Simulation summary

## Zr2Co12B7 (P-6)
r2SCAN results
Zr 4d electron count per atom (filled states): 3.0
centroid of the occupied Zr 4d PDOS (E_F = 0): -3.15 eV
Co 3d electron count per atom (filled states): 7.8
centroid of the occupied Co 3d PDOS (E_F = 0): -2.14 eV
B 2p electron count per atom (filled states): 2.7
centroid of the occupied B 2p PDOS (E_F = 0): -4.13 eV

## Ti2V3Ru (P6_3/mmc, #194)
r2SCAN results
Ti 3d electron count per atom (filled states): 2.8
centroid of the occupied Ti 3d PDOS (E_F = 0): -1.20 eV
V 3d electron count per atom (filled states): 4.0
centroid of the occupied V 3d PDOS (E_F = 0): -1.52 eV
Ru 4d electron count per atom (filled states): 7.4
centroid of the occupied Ru 4d PDOS (E_F = 0): -3.12 eV

## MgTi2Co2Ir2Al (P-4m2, #115)
r2SCAN results
Al 3p electron count per atom (filled states): 2.6
centroid of the occupied Al 3p PDOS (E_F = 0): -3.77 eV

## YIr3Si2 (P6/mmm, #191)
r2SCAN results
Y 4d electron count per atom (filled states): 2.0
centroid of the occupied Y 4d PDOS (E_F = 0): -3.07 eV
Ir 5d electron count per atom (filled states): 8.1
centroid of the occupied Ir 5d PDOS (E_F = 0): -3.50 eV
Si 3p electron count per atom (filled states): 2.7
centroid of the occupied Si 3p PDOS (E_F = 0): -5.03 eV

## C2H5N9Te (P21/c)
r²SCAN+rVV10 results
Te 5s electron count per atom (filled states): 1.7
tellurium 5s band centre (filled states only, valence band top at zero): -10.45 eV
Te 5p electron count per atom (filled states): 2.5
tellurium 5p band centre (filled states only, valence band top at zero): -4.75 eV

## Sr2Pt3CuGa4 (P-4m2, #115)
r2SCAN results
Ga 4p electron count per atom (filled states): 2.3
centroid of the occupied Ga 4p PDOS (E_F = 0): -3.14 eV

## Ba2NpO2(PO4)2 (C2/m, #12)
r²SCAN+U results
P 3p electron count per atom (filled states): 1.1
phosphorus 3p band centre (filled states only, valence band top at zero): -4.59 eV
O 2p electron count per atom (filled states): 4.9
oxygen 2p band centre (filled states only, valence band top at zero): -2.43 eV

## La3AgIn2 (P4/mmm)
r2SCAN results
In 5s electron count per atom (filled states): 1.2
centroid of the occupied In 5s PDOS (E_F = 0): -5.27 eV
In 5p electron count per atom (filled states): 2.0
centroid of the occupied In 5p PDOS (E_F = 0): -1.38 eV

## L12 Ni3Sn
r2SCAN results
Ni 3d electron count per atom (filled states): 8.9
centroid of the occupied Ni 3d PDOS (E_F = 0): -1.71 eV
Sn 5s electron count per atom (filled states): 1.5
centroid of the occupied Sn 5s PDOS (E_F = 0): -8.46 eV
Sn 5p electron count per atom (filled states): 2.9
centroid of the occupied Sn 5p PDOS (E_F = 0): -4.50 eV

## SrCa5Zn6 (Cmmm, #65)
r2SCAN results
Zn 3d electron count per atom (filled states): 10
centroid of the occupied Zn 3d PDOS (E_F = 0): -7.17 eV

## MgFe2Pt9 (P4/mmm, #123)
r2SCAN results
Fe 3d electron count per atom (filled states): 6.4
centroid of the occupied Fe 3d PDOS (E_F = 0): -4.17 eV
Pt 5d electron count per atom (filled states): 9.0
centroid of the occupied Pt 5d PDOS (E_F = 0): -3.55 eV

## Ti6InSb2 (P-62m, #189)
r2SCAN results
Sb 5s electron count per atom (filled states): 1.5
centroid of the occupied Sb 5s PDOS (E_F = 0): -10.44 eV
Sb 5p electron count per atom (filled states): 3.8
centroid of the occupied Sb 5p PDOS (E_F = 0): -3.80 eV

## Sc2Ni3PtSi4 (P-4m2, #115)
r2SCAN results
Sc 3d electron count per atom (filled states): 1.9
centroid of the occupied Sc 3d PDOS (E_F = 0): -2.36 eV
Ni 3d electron count per atom (filled states): 8.9
centroid of the occupied Ni 3d PDOS (E_F = 0): -2.80 eV
Pt 5d electron count per atom (filled states): 8.9
centroid of the occupied Pt 5d PDOS (E_F = 0): -4.90 eV

## BaTa6O16 (Amm2, #38)
r2SCAN results
Ba 5p electron count per atom (filled states): 5.9
barium 5p band centre (filled states only, valence band top at zero): -10.74 eV
Ta 5d electron count per atom (filled states): 2.3
tantalum 5d band centre (filled states only, valence band top at zero): -4.19 eV
O 2p electron count per atom (filled states): 4.9
oxygen 2p band centre (filled states only, valence band top at zero): -2.84 eV

## C11H8ClN3O (P-1, #2)
r²SCAN+rVV10 results
C 2p electron count per atom (filled states): 2.6
carbon 2p band centre (filled states only, valence band top at zero): -5.30 eV
H 1s electron count per atom (filled states): 0.7
hydrogen 1s band centre (filled states only, valence band top at zero): -6.35 eV
O 2p electron count per atom (filled states): 4.6
oxygen 2p band centre (filled states only, valence band top at zero): -3.34 eV

## Cs2Li2SiO4 (P-1, #2)
r2SCAN results
Cs 5p electron count per atom (filled states): 5.9
cesium 5p band centre (filled states only, valence band top at zero): -7.49 eV
Si 3p electron count per atom (filled states): 0.9
silicon 3p band centre (filled states only, valence band top at zero): -3.29 eV
O 2p electron count per atom (filled states): 5.3
oxygen 2p band centre (filled states only, valence band top at zero): -1.78 eV

## Sr2(CN2)BrCl (Cm, #8)
r2SCAN results
Cl 3p electron count per atom (filled states): 5.8
chlorine 3p band centre (filled states only, valence band top at zero): -2.16 eV

## Ni2ZrSn (Fm-3m)
r2SCAN results
Sn 5p electron count per atom (filled states): 3.2
centroid of the occupied Sn 5p PDOS (E_F = 0): -3.94 eV

## Sc5SnGe2 (I4/mcm, #140)
r2SCAN results
Ge 4s electron count per atom (filled states): 1.4
centroid of the occupied Ge 4s PDOS (E_F = 0): -8.78 eV
Ge 4p electron count per atom (filled states): 3.4
centroid of the occupied Ge 4p PDOS (E_F = 0): -2.61 eV

## Sc3P2Se (P6_3/mmc, #194)
r2SCAN results
Sc 3d electron count per atom (filled states): 1.8
centroid of the occupied Sc 3d PDOS (E_F = 0): -3.19 eV
P 3p electron count per atom (filled states): 4.1
centroid of the occupied P 3p PDOS (E_F = 0): -3.32 eV
Se 4p electron count per atom (filled states): 4.8
centroid of the occupied Se 4p PDOS (E_F = 0): -4.39 eV

## Ag2CuSnS4 (I-4, #82)
r2SCAN results
Ag 4d electron count per atom (filled states): 9.8
centroid of the occupied Ag 4d PDOS (E_F = 0): -3.35 eV
Cu 3d electron count per atom (filled states): 9.6
centroid of the occupied Cu 3d PDOS (E_F = 0): -2.05 eV
Sn 5s electron count per atom (filled states): 1.2
centroid of the occupied Sn 5s PDOS (E_F = 0): -8.60 eV

## C28H24N8O10Zn (P-1)
r²SCAN+rVV10 results
Zn 3d electron count per atom (filled states): 10
zinc 3d band centre (filled states only, valence band top at zero): -4.50 eV
C 2p electron count per atom (filled states): 2.6
carbon 2p band centre (filled states only, valence band top at zero): -5.43 eV
O 2p electron count per atom (filled states): 4.8
oxygen 2p band centre (filled states only, valence band top at zero): -4.11 eV

## ScMg15 (P-6m2, #187)
r2SCAN results
Sc 3d electron count per atom (filled states): 2.3
centroid of the occupied Sc 3d PDOS (E_F = 0): -0.92 eV

## C8H5BrCl3N3 (P2_1/m, #11)
r²SCAN+rVV10 results
Br 4p electron count per atom (filled states): 5.0
bromine 4p band centre (filled states only, valence band top at zero): -2.74 eV
Cl 3p electron count per atom (filled states): 5.0
chlorine 3p band centre (filled states only, valence band top at zero): -3.70 eV

## Mn(HSO4)2·H2O (P21/c)
r²SCAN+U+rVV10 results
O 2p electron count per atom (filled states): 4.9
oxygen 2p band centre (filled states only, valence band top at zero): -4.40 eV

## Ba2Ag5In5 (Pmmm, #47)
r2SCAN results
Ba 5p electron count per atom (filled states): 6.0
centroid of the occupied Ba 5p PDOS (E_F = 0): -14.04 eV
Ag 4d electron count per atom (filled states): 9.8
centroid of the occupied Ag 4d PDOS (E_F = 0): -4.99 eV
In 5s electron count per atom (filled states): 1.4
centroid of the occupied In 5s PDOS (E_F = 0): -5.53 eV

## SrBi2ScO6 (R3, #146)
r2SCAN results
O 2p electron count per atom (filled states): 5.0
centroid of the occupied O 2p PDOS (E_F = 0): -3.01 eV

## K2RhBr2Cl4 (I4/mmm, #139)
r²SCAN+rVV10 results
Cl 3p electron count per atom (filled states): 5.5
centroid of the occupied Cl 3p PDOS (E_F = 0): -2.09 eV

## AgBi5Se8 (F-43m, #216)
r²SCAN+rVV10 results
Ag 4d electron count per atom (filled states): 9.9
silver 4d band centre (filled states only, valence band top at zero): -3.11 eV
Bi 6s electron count per atom (filled states): 2.0
bismuth 6s band centre (filled states only, valence band top at zero): -10.15 eV
Bi 6p electron count per atom (filled states): 2.3
Se 4p electron count per atom (filled states): 4.6

## V3W (Immm, #71)
r2SCAN results
V 3d electron count per atom (filled states): 4.0
centroid of the occupied V 3d PDOS (E_F = 0): -1.42 eV
W 5d electron count per atom (filled states): 5.1
centroid of the occupied W 5d PDOS (E_F = 0): -2.21 eV

## AgCu2SnTe4 (I-42m, #121)
r²SCAN+rVV10 results
Ag 4d electron count per atom (filled states): 9.8
centroid of the occupied Ag 4d PDOS (E_F = 0): -4.19 eV
Cu 3d electron count per atom (filled states): 9.8
centroid of the occupied Cu 3d PDOS (E_F = 0): -2.42 eV
Sn 5s electron count per atom (filled states): 1.4
centroid of the occupied Sn 5s PDOS (E_F = 0): -7.93 eV

## LaCu2Al3 (Cmcm, #63)
r2SCAN results
La 5d electron count per atom (filled states): 2.4
centroid of the occupied La 5d PDOS (E_F = 0): -2.24 eV
La 4f electron count per atom (filled states): 0.1
centroid of the occupied La 4f PDOS (E_F = 0): -1.73 eV
Cu 3d electron count per atom (filled states): 9.7
centroid of the occupied Cu 3d PDOS (E_F = 0): -4.07 eV